{"compound": "MnPdF₆", "space_group": "R3̄, No. 148", "method": "r2SCAN+U", "hole mass (in the ab plane) [m_e]": 7.7, "hole mass (along c) [m_e]": 11}
{"compound": "Ba₄IrAg", "space_group": "C2/c, No. 15", "method": "r²SCAN", "field gradient Vzz (Ir) [×10²¹ V/m²]": 6.27, "field gradient's asymmetry (Ir)": 0.41, "quadrupole coupling size (Ir) [MHz]": 124, "highest NQR line (Ir) [MHz]": 63.6}
{"compound": "V2P2O7", "space_group": "C2/m", "method": "r2SCAN + SOC", "orbital moments (spins along [0.02 0 1], V) [μB]": -0.029}
{"compound": "monoclinic HfO2", "space_group": "P21/c", "system": "Ba on Hf's site next to C on O's site", "method": "r²SCAN", "remark": "the host may rearrange around Ba_Hf–C_O(+4); Ba_Hf–C_O(+4) may not be converged; the host may rearrange around C_O(+6); C_O(+6) may not be converged", "binding energy (positive if they attract) (Ba_Hf(-2) + C_O(+6) → Ba_Hf–C_O(+4)) [eV]": 4.27}
{"compound": "K₄MnO₄", "space_group": "P1̄, No. 2", "method": "r2SCAN + SOC", "orbital moments (spins along [−0.09 −0.21 1], Mn) [μB]": -0.029}
{"compound": "LaAuAl", "space_group": "Pnma, No. 62", "system": "Mössbauer hyperfine parameters of 197Au", "method": "r²SCAN", "quadrupole splitting (Au) [mm/s]": 1.00, "field gradient Vzz (Au) [×10²¹ V/m²]": 8.72, "field gradient's asymmetry (Au)": 0.70}
{"compound": "Ba₂NH", "space_group": "R3̄m, No. 166", "system": "nitrogen-site carbon", "method": "r2SCAN with HSE06 band edges", "unpaired electrons (charge +3)": 2}
{"compound": "SmIr₃B₂", "space_group": "P6/mmm, No. 191", "method": "HSE", "undoped Seebeck coefficient with scattering by density of states (300 K) [μV/K]": -5, "undoped Seebeck coefficient with scattering by density of states (600 K) [μV/K]": -9, "undoped Seebeck coefficient with scattering by density of states (900 K) [μV/K]": -12}
{"compound": "a-O₀.₆₃₆₄La₀.₁₈₁₈Si₀.₁₈₁₈", "system": "interstitial silver atom, mean over sites", "method": "HSE", "remark": "this method failed its lab check; a learned potential made the glass; the carrier often lies away from the defect", "transition level above valence band (+3/+2) [eV]": 1.60, "transition level below conduction band (+3/+2) [eV]": 4.23, "transition level above valence band (+3/+1) [eV]": 1.25, "transition level below conduction band (+3/+1) [eV]": 4.58}
{"compound": "FrAuNpSe3", "space_group": "Cmcm", "method": "r2SCAN+rVV10", "mean Bader charge (Fr) [e]": 0.81, "mean Bader charge (Au) [e]": -0.16, "mean Bader charge (Np) [e]": 1.88, "mean Bader charge (Se) [e]": -0.84}
{"compound": "SrIr₂PdGa₄", "space_group": "R3̄m, No. 166", "system": "Mössbauer hyperfine parameters of 193Ir", "method": "r²SCAN", "quadrupole splitting (Ir) [mm/s]": 0.27, "field gradient Vzz (Ir) [×10²¹ V/m²]": 1.76, "field gradient's asymmetry (Ir)": 0.00}
{"compound": "YTa₃N₆", "space_group": "P2₁/m, No. 11", "system": "p-type transport", "method": "r2SCAN + SOC", "remark": "The undoped crystal's own electrons and holes change the coefficient by 10 μV/K or more up to 10¹⁹ per cm³ at 900 K, and the second set's often at heavier doping and lower temperature too. Those values hang on the gap, and on giving electrons and holes the same relaxation time. r2SCAN usually makes a gap too narrow. HSE06 gives these bands a gap of 1.29 eV", "highest power factor over relaxation time (with a coefficient of at least 100 microvolt per K, 300 K) [×10¹⁰ W/(m K² s)]": 8.8}
{"compound": "YWC₂", "space_group": "Pnma, No. 62", "system": "p-type transport", "method": "r2SCAN + SOC", "remark": "The undoped crystal's own electrons and holes change the coefficient by 10 μV/K or more up to 10²¹ per cm³ at 300 K, up to 10²¹ at 600 K and up to 10²¹ at 900 K, and the second set's often at heavier doping and lower temperature too. Those values, of which some even have their sign reversed, hang on the overlap, and on giving electrons and holes the same relaxation time. r2SCAN can close a real gap. HSE06 gives these bands no gap", "Seebeck coefficient at 600 K (doping 1e+18 per cm³) [μV/K]": -1, "Seebeck coefficient at 600 K (doping 1e+19 per cm³) [μV/K]": -1, "Seebeck coefficient at 600 K (doping 1e+20 per cm³) [μV/K]": -1, "Seebeck coefficient at 600 K (doping 1e+21 per cm³) [μV/K]": -2}
{"compound": "MgIrAsO₆", "space_group": "P3̄1c, No. 163", "method": "HSE", "calculated band gap [eV]": 0.83}
{"compound": "YAG (Y3Al5O12)", "space_group": "Ia-3d", "system": "Cr on Al's site, site 16a at 0 0 0", "method": "r2SCAN with HSE06 band edges", "remark": "this method failed its lab check on such levels", "transition level above valence band (+3/+2) [eV]": 0.07}
{"compound": "Ni₃Pt₄Cu", "space_group": "Pmma, No. 51", "method": "r2SCAN + SOC", "magnetic anisotropy constant [MJ/m³]": 0.61, "magnetic anisotropy energy [meV per magnetic atom]": 0.13, "magnetic anisotropy field [T]": 3.3, "magnetic hardness parameter": 1.90, "bound on the energy product [kJ/m³]": 42}
{"compound": "Rb₂CuFeCl₆", "space_group": "Fm3̄m, No. 225", "method": "r2SCAN+U shifted to the HSE06 gap", "direct absorption at 589 nm [per μm]": 44}
{"compound": "PdPtCuAu", "space_group": "P4mm", "system": "197Au Mössbauer spectrum", "method": "r²SCAN", "quadrupole splitting (Au) [mm/s]": 0.41, "field gradient Vzz (Au) [×10²¹ V/m²]": 3.87, "field gradient's asymmetry (Au)": 0.00}
{"compound": "Tl3Bi2CrTe6", "space_group": "C2/m", "method": "r2SCAN+rVV10", "states at Fermi level with spin-orbit coupling [per eV per atom]": 0.06}
{"compound": "V₄Al₅", "space_group": "C2/m, No. 12", "method": "r²SCAN", "energy above hull [meV/atom]": 68}
{"compound": "cubic La2O3", "space_group": "Ia-3", "system": "interstitial O, in the growth that favours it most", "method": "r2SCAN with HSE06 band edges", "formation energy with Fermi level at valence band top (charge +2) [eV]": 0.90}
{"compound": "Na3Tm2BiSe6", "space_group": "C2/m", "method": "HSE", "remark": "4f levels left out", "calculated band gap with spin-orbit coupling [eV]": 2.68, "calculated least direct gap with spin-orbit coupling [eV]": 2.68}
{"compound": "Li₂Si₂O₅", "space_group": "Ccc2, No. 37", "method": "r²SCAN", "remark": "signs depend on the cell's orientation", "second-harmonic coefficient (d33) [pm/V]": 0.18, "second-harmonic coefficient (d32) [pm/V]": 0.11, "second-harmonic coefficient (d31) [pm/V]": 0.00}
{"compound": "CoIr", "space_group": "P4/mmm, No. 123", "method": "r2SCAN + SOC", "magnetic anisotropy constant [MJ/m³]": 9.83, "magnetic anisotropy energy [meV per magnetic atom]": 1.5}
{"compound": "TlLuTe₂", "space_group": "R3̄m, No. 166", "system": "native tellurium interstitial", "method": "DD-RSH-CAM", "remark": "further charges may be stable", "transition level above valence band (0/-2) [eV]": 0.67, "transition level below conduction band (0/-2) [eV]": 0.32}
{"compound": "Nb₄Pt", "space_group": "C2/m, No. 12", "method": "r²SCAN", "field gradient Vzz (Pt) [×10²¹ V/m²]": 3.04, "field gradient's asymmetry (Pt)": 0.66}
{"compound": "Co₂Ni₇", "space_group": "P3̄1m, No. 162", "method": "r²SCAN", "width of hyperbolic range [eV]": 0.00}
{"compound": "Ca₂IrGa₇", "space_group": "P4̄m2, No. 115", "method": "r²SCAN", "field gradient Vzz (Ir) [×10²¹ V/m²]": -20.4, "field gradient's asymmetry (Ir)": 0.00}
{"compound": "Cs₅PbS₄", "space_group": "Pmmn, No. 59", "method": "r2SCAN+rVV10", "band centre from the valence band top (filled shells, S 3p) [eV]": -1.78}
{"compound": "CuAuSb₃", "space_group": "P6̄c2, No. 188", "method": "r²SCAN", "quadrupole coupling size (Au) [MHz]": 184, "highest NQR line (Au) [MHz]": 92.0}
{"compound": "PdP₂", "space_group": "C2/c, No. 15", "method": "HSE06 + SOC", "undoped carriers of each sign (900 K) [per cm³]": 3.5e+17}
{"compound": "cubic GaAs(111)B/cubic GaP(111)A heterojunction, lattice match 4", "method": "r2SCAN+rVV10", "remark": "not checked against measurements", "conduction offset (film less substrate) [eV]": -0.32}